crystal; symmetry; system; theory; remark; surface energy σ [J m⁻²]
chalcopyrite As2BeSn(114) slab; -; -; r2SCAN+rVV10; -; 1.06
tetragonal As4Hg2SiSn(114) slab; I-4; -; r2SCAN+rVV10; -; 0.68
orthorhombic B2HfTc(301) slab; Pnma; -; r2SCAN; -; 3.01
trigonal Au2Pt7(11-20) slab; P-31m; -; r2SCAN+rVV10; -; 2.04
SrCuGe; P-6m2; (10-11) surface; r2SCAN; -; 0.81
TiCo4Ga3; I4/mmm; (001) surface; r2SCAN; -; 2.31
monoclinic In2OTi6(110) slab; C2/m; -; r2SCAN; -; 1.70
monoclinic P2Rb5Sb2(201) slab; C2/m; -; r2SCAN; -; 0.23
TmVO4; I41/a; (114) surface; r2SCAN; -; 1.04
tetragonal Al2SiTe(211) slab; I-42d; -; r2SCAN; -; 0.79
Nb6MoRu; R-3m; (10-10) surface; r2SCAN+rVV10; -; 3.05
cubic perovskite BaO3Ti(211) slab; -; -; r2SCAN; -; 0.93
monoclinic S4Sc4Se(31-2) slab; C2/m; -; r2SCAN; -; 0.55
orthorhombic Hg3Li4Mg(001) slab; Immm; -; r2SCAN; -; 0.68
tetragonal CaO2Y2(107) slab; I4/mmm; -; PBEsol; -; 0.75
rhombohedral BrPSr2(0001) slab; R-3m; -; r2SCAN+rVV10; may be polar; 0.90
monoclinic AsNbO5(010) slab; Cc; -; r2SCAN; -; 1.17
tetragonal Ag2HgS4Si(112) slab; I-42m; -; r2SCAN; -; 0.41
rhombohedral Ga3GeNi4(21-31) slab; R3; without spin polarization; r2SCAN; -; 1.41
orthorhombic Co6MnSi(001) slab; Amm2; -; r2SCAN; -; 2.26
orthorhombic GaO6Tb3(131) slab; Cmc2_1; -; r2SCAN; -; 1.42
orthorhombic HfS4Sr2(021) slab; Pbam; -; r2SCAN; -; 0.52
W2OsB2; Pnnm; (031) surface; r2SCAN; -; 2.68
tetragonal B2Co5P(001) slab; I4/mcm; -; r2SCAN; -; 1.81
monoclinic La3SnTe2(10-1) slab; C2/c; -; r2SCAN+rVV10; -; 0.66
tetragonal As4MgSn2Zn(100) slab; I-4; -; r2SCAN+rVV10; -; 0.95
cubic O8Sr6Zr(210) slab; Fm-3m; -; r2SCAN; -; 1.05
monoclinic AgBa6O2(22-1) slab; C2/c; -; r2SCAN; -; 0.31
tetragonal In2Sb4SnZn(102) slab; I-42m; -; r2SCAN+rVV10; -; 0.61
orthorhombic Cl4GaTl(001) slab; Pnma; -; r2SCAN; -; 0.07
cubic AlGa3P4(311) slab; P-43m; -; r2SCAN; -; 1.19
tetragonal Si3W5(111) slab; -; -; r2SCAN; -; 2.58